{"formula": "monoclinic Hg2BrF", "sg": "Cm, No. 8", "xc": "HSE06 hybrid DFT", "calculated electronic band gap of a single layer [eV]": 3.46}
{"formula": "hexagonal WTe2", "sg": "P-6m2, No. 187", "xc": "r²SCAN+rVV10", "calculated electronic band gap of a single layer [eV]": 1.18, "calculated single-layer band gap including spin-orbit interaction [eV]": 0.86}
{"formula": "YbOCl", "sg": "R-3m", "xc": "HSE06 hybrid DFT", "calculated electronic band gap of a single layer [eV]": 4.48}
{"formula": "trigonal Cr3TeI6Cl", "sg": "P3m1, No. 156", "xc": "HSE06 hybrid DFT", "calculated electronic band gap of a single layer [eV]": 1.65}
{"formula": "RhPoCl", "sg": "C2/m", "xc": "HSE06 hybrid DFT", "calculated electronic band gap of a single layer [eV]": 2.30}
{"formula": "TlSrSCl", "sg": "R3m", "xc": "r²SCAN+rVV10", "calculated electronic band gap of a single layer [eV]": 3.29, "calculated monolayer direct band gap [eV]": 3.32}
{"formula": "monoclinic CdCa2Br6", "sg": "C2/m, No. 12", "xc": "r²SCAN+rVV10", "calculated electronic band gap of a single layer [eV]": 4.29, "calculated monolayer direct band gap [eV]": 4.31}
{"formula": "monoclinic ScLiI4", "sg": "C2/m, No. 12", "xc": "HSE06 hybrid DFT", "calculated electronic band gap of a single layer [eV]": 2.60}
{"formula": "AgCrP2S6", "sg": "P2/c", "xc": "HSE06 hybrid DFT", "calculated electronic band gap of a single layer [eV]": 2.47}
{"formula": "tetragonal CoBaGe", "sg": "P4/nmm, No. 129", "xc": "r²SCAN+rVV10", "calculated electronic band gap of a single layer [eV]": 0.00}
{"formula": "Y2SnAt2", "sg": "R-3m", "xc": "HSE06 hybrid DFT", "calculated electronic band gap of a single layer [eV]": 0.40}
{"formula": "Sb3AsTe6", "sg": "P21/m", "xc": "HSE06 hybrid DFT", "calculated electronic band gap of a single layer [eV]": 0.55}